Calculated properties

Q: What does PBEsol give for InCrO₂ in R-3m?
A: The net magnetization is 0.72 μ_B/atom.

Q: What does rSCAN give for TaTi₄CN₄ in P3m1?
A: The net magnetization is 0.19 μ_B/atom.

Task: estimate the PBEsol result for TiAu₅ in Cmmm (at 10 GPa).
Answer: net magnetization 0.10 μ_B/atom

Q: What does LDA (VWN) give for 1T-VSe₂ (+3% shear strain between [1-100] and [11-20])?
A: The net magnetization is 0.01 μ_B/atom.

Task: estimate the PBEsol result for Rb₂VF₄ in I4/mmm (+0.5% biaxial strain in the (001) plane).
Answer: net magnetization 0.00 μ_B/atom

Q: What does PBEsol give for Mg₂EuAs₂ in P-3m1 (-1.5% biaxial strain in the (0001) plane)?
A: The net magnetization is 1.40 μ_B/atom.

Q: What does PBEsol+U give for BaMnZnF₆ in P312?
A: The net magnetization is 0.56 μ_B/atom.

Task: estimate the AM05 result for MgMnNi₄Au₂N₂ in I4/mmm (remark: not the ground state).
Answer: net magnetization 0.36 μ_B/atom

Task: estimate the PBEsol+SOC result for LaLuFe2O6 in R32.
Answer: net magnetization 0.71 μ_B/atom

Task: estimate the SCAN+rVV10 result for AgCuFe₂O₄ in P-6m2.
Answer: net magnetization 0.79 μ_B/atom

Q: What does r²SCAN+rVV10 give for Ni₂BiPO₇ in Cm (on the lattice of Ni2VPO7)?
A: The net magnetization is 0.36 μ_B/atom.

Q: What does HSE06 give for CaRuNiO₆ in P312?
A: The net magnetization is 0.22 μ_B/atom.

Task: estimate the WC result for C38-type MnAlGe (+2% uniaxial strain along [001], other dimensions held).
Answer: net magnetization 0.71 μ_B/atom
In experiments on unstrained MnAlGe (Cu2Sb type, P4/nmm), the saturation moment per atom is 0.567 μB.

Task: estimate the HSE12s result for Ni₂PdIn in P4/mmm.
Answer: net magnetization 0.47 μ_B/atom

Q: What does r²SCAN-L give for VFe₃ in Pm-3m (remark: doubtful)?
A: The net magnetization is 1.19 μ_B/atom.

Task: estimate the PBEsol result for ErPtBi in F-43m (+1% biaxial strain in the (001) plane).
Answer: net magnetization 0.91 μ_B/atom